DFT results

When In3Ga5P8 (Cm) is calculated with HSE06, the computed widest band gap in the vicinity of the Fermi level is 1.688 eV and the computed E_LUMO − E_HOMO is 1.688 eV. We ran HSE06+D3 on sulfur substituting for selenium (site 3 of 4) in SiSe2 (P21/c, #14) (1 in every 32 substituted) and found that its computed widest band gap in the vicinity of the Fermi level is 3.439 eV and its computed E_LUMO − E_HOMO is 3.439 eV. In experiments on undoped SiSe2 (phase not stated), the band gap is 2.4 eV. When Sb2Se2Te (R3m) is calculated with HSE06+D3(BJ), the computed widest band gap in the vicinity of the Fermi level is 0.443 eV and the computed E_LUMO − E_HOMO is 0.443 eV. When a neutral native rubidium interstitial in ordered Cs0.75Rb0.25Br (I4/mmm, #139) (calculated in a cell of 32 atoms) is calculated with r2SCAN+rVV10, the computed widest band gap in the vicinity of the Fermi level is 4.665 eV and the computed E_LUMO − E_HOMO is 0.000 eV. When Cl substituting for S (site 1 of 2) in Cu2CdGeS3Te (Cm) (1 in 12) is calculated with HSE06, the computed widest band gap in the vicinity of the Fermi level is 1.213 eV and the computed E_LUMO − E_HOMO is 0.000 eV. When Zn3Se2Te (P3m1, #156) is calculated with HSE06, the computed widest band gap in the vicinity of the Fermi level is 1.433 eV and the computed E_LUMO − E_HOMO is 1.433 eV. We ran B3LYP on a neutral Te vacancy in MnTe2S6 (C2/m) (27-atom cell) (remark: doubtful: the moment doesn't fit the electron count, so bands are partly filled on this k-mesh) and found that its computed widest band gap in the vicinity of the Fermi level is 0.230 eV, its computed E_LUMO − E_HOMO is 0.000 eV, its total spin magnetic moment of the cell is 8.5 Bohr magnetons and its largest on-site spin moment is 3.386 Bohr magnetons. We ran HSE06 on phosphorus substituting for sulfur (site 5 of 5) in Sr2B2S5 (P1, #1) (1 in every 20 substituted) and found that its computed widest band gap in the vicinity of the Fermi level is 1.970 eV, its computed E_LUMO − E_HOMO is 1.970 eV, its total spin magnetic moment of the cell is 1 Bohr magnetons and its largest on-site spin moment is 0.254 Bohr magnetons. When a neutral missing hydrogen atom in RbGaPH (P3m1, #156) (calculated in a cell of 36 atoms) is calculated with HSE06, the computed widest band gap in the vicinity of the Fermi level is 0.583 eV, the computed E_LUMO − E_HOMO is 0.517 eV, the total spin magnetic moment of the cell is 1 Bohr magnetons and the largest on-site spin moment is 0.159 Bohr magnetons. We ran r2SCAN on a neutral O vacancy (site 3 of 3) in Ba2LaNbO6 (P21/c) (40-atom cell) (remark: doubtful: the moment doesn't fit the electron count, so bands are partly filled on this k-mesh) and found that its computed widest band gap in the vicinity of the Fermi level is 2.557 eV and its computed E_LUMO − E_HOMO is 0.000 eV. When sodium substituting for barium in Ba2OsInO6 (Fm-3m, #225) (1 in every 6 substituted) is calculated with r2SCAN+D3(BJ) (remark: not the ground state), the computed widest band gap in the vicinity of the Fermi level is 0.754 eV and the computed E_LUMO − E_HOMO is 0.000 eV. When a neutral missing sulfur atom (next to 2 Bi and 1 La) in Rb2LaBiS4 (P2/m, #10) (calculated in a cell of 32 atoms) is calculated with DD-r2SCANH, the computed widest band gap in the vicinity of the Fermi level is 2.054 eV and the computed E_LUMO − E_HOMO is 2.054 eV. When a neutral missing oxygen atom (site 1 of 2) in LiGaMn2O6 (R3, #146) (calculated in a cell of 40 atoms) is calculated with HSE06, the computed widest band gap in the vicinity of the Fermi level is 1.152 eV, the computed E_LUMO − E_HOMO is 0.000 eV, the total spin magnetic moment of the cell is 26 Bohr magnetons and the largest on-site spin moment is 3.595 Bohr magnetons. When gold substituting for zirconium in ZrO2 (P42/nmc, #137) (1 in every 16 substituted) is calculated with r2SCAN+D3(BJ)-ATM (remark: doubtful), the computed widest band gap in the vicinity of the Fermi level is 1.858 eV. In experiments on undoped ZrO2 (tetragonal, P42/nmc), the band gap is 5.8 eV. When a neutral missing germanium atom (site 4 of 6) in SnGe6Se3Te4 (Cm, #8) (calculated in a cell of 42 atoms) is calculated with HSE06, the computed widest band gap in the vicinity of the Fermi level is 0.365 eV and the computed E_LUMO − E_HOMO is 0.000 eV. We ran HSE06 on a neutral missing indium atom (site 1 of 3) in a sheet of ordered In0.875Ga0.125Se (calculated in a cell of 32 atoms) and found that its computed widest band gap in the vicinity of the Fermi level is 0.635 eV and its computed E_LUMO − E_HOMO is 0.000 eV. When hydrogen substituting for oxygen (site 1 of 6) in Bi2S3O12 (C2/c, #15) (1 in every 24 substituted) is calculated with HSE06, the computed widest band gap in the vicinity of the Fermi level is 2.675 eV, the computed E_LUMO − E_HOMO is 2.213 eV, the total spin magnetic moment of the cell is 1 Bohr magnetons and the largest on-site spin moment is 0.249 Bohr magnetons. We ran HSE06 on a neutral missing chlorine atom in RbCl2F (P4/mmm, #123) (calculated in a cell of 32 atoms) and found that its computed widest band gap in the vicinity of the Fermi level is 2.856 eV, its computed E_LUMO − E_HOMO is 2.856 eV and its total spin magnetic moment of the cell is 1 Bohr magnetons. When KNaTa2O6 (Amm2, #38) is calculated with HSE06, the computed widest band gap in the vicinity of the Fermi level is 3.641 eV and the computed E_LUMO − E_HOMO is 3.641 eV. We ran HSE06 on indium substituting for silicon (4-fold site) in Co3Si7 (Im-3m, #229) (1 in every 28 substituted) and found that its computed widest band gap in the vicinity of the Fermi level is 0.363 eV and its computed E_LUMO − E_HOMO is 0.000 eV. We ran HSE06 on gold substituting for manganese in tetragonal perovskite KMnF3 (I4/mcm, #140) (1 in every 8 substituted) and found that its computed widest band gap in the vicinity of the Fermi level is 2.588 eV, its computed E_LUMO − E_HOMO is 0.000 eV, its total spin magnetic moment of the cell is 4 Bohr magnetons and its largest on-site spin moment is 4.627 Bohr magnetons. When NbVO5 (Pnma, #62) is calculated with CAM-B3LYP, the computed widest band gap in the vicinity of the Fermi level is 6.309 eV and the computed E_LUMO − E_HOMO is 6.309 eV. We ran r2SCAN+SOC on brownmillerite-type Ca2Al2O5 and found that its computed widest band gap in the vicinity of the Fermi level is 4.361 eV and its computed E_LUMO − E_HOMO is 4.361 eV. We ran rVV10 on a neutral W-on-Mo antisite (site 1 of 2) in WMoSe3Te (Pmm2) (24-atom cell) and found that its computed widest band gap in the vicinity of the Fermi level is 0.713 eV and its computed E_LUMO − E_HOMO is 0.713 eV.